Computed values

NiIn₃V₄O₁₆ in C2/m, no. 12, element: O by r²SCAN+U -> surface oxygen vacancy formation energy 1.47 eV
Li2BeSiSe4 in Pc by r²SCAN -> bulk modulus 43 GPa